The etch step *Zn + *OH + HF(g) + H2O(g) → *Zn-F + H2O(g) + H2O(g) (HF turning OH into H2O, with H2O as the proton's relay) on wurtzite ZnO(0001) surface bearing 5.6 bridging OH groups per nm² (1.08 nm² cell) was studied in r2SCAN+rVV10 (remark: not checked against measurements; a higher saddle may lie on the way; other bonds change too; the polar slab has an unscreened field; the saddle covers only a later part of the step; the saddle covers only part of the step), where its backward activation energy Ea,b (adsorbed products as reference) equals 0.50 eV. Within r2SCAN+rVV10, the etch step (*O)2SiF2 + HCl(g) + NH3(g) → (*O)SiClF2 + *OH + NH3(g) (HCl breaking the Si-O back bond, with NH3 as the proton's relay; once the site has reacted with 1 HF) on amorphous SiO2 with 4.1 OH per nm² (at the Si that starts bonded to F at 1.57, F at 1.58, O at 1.60 and O at 1.61 Å, whose 1.61 Å bond breaks, 1.45 nm² cell) (remark: this method missed its lab check on barriers; a higher saddle may lie on the way; one patch of a glass that a learned potential made; one site of one small amorphous model; the product is barely a minimum; the saddle covers only a later part of the step; the saddle covers only part of the step; the surface is metastable, as it has a lower form) is found to have a backward activation energy Ea,b (adsorbed products as reference) of 0.01 eV. The etch step Cl(g) → Cl (on its neighbour Si), with none of the surface's bonds parted (the first reaction of Cl• near the Si-Si back bond of (*Ge)(*GeCl)(*Si)SiCl) on Si0.5Ge0.5(100)-(2×1), with one Cl on each dimer atom (1.22 nm² cell) was studied in RPBE//r2SCAN+rVV10 (remark: r2SCAN+rVV10 missed its lab check on barriers; another bond may react more easily; its electronic state is in doubt; one random arrangement of the alloy; semilocal DFT tends to lower or remove radicals' barriers; the etchant has already bound at the start; the saddle covers only part of the step; the saddle may be that of another motion), where its backward reaction barrier equals 0.02 eV. an interfacial Si dangling bond (C₃ back-bonds) at nitrided SiO2 on polar 4H-SiC (0.7 Å into the 4H-SiC from interface 1, the Si face, (0001), of 4H-SiC against nitrided SiO2, total charge 0, reaction: Si• + NH3 → Si-NH2 + H) was studied in r2SCAN+rVV10 (remark: one path at one site in one model; the bonds that change differ from those named; not checked against measurements), where its activation energy for the reverse reaction, Ea,r equals 0.30 eV.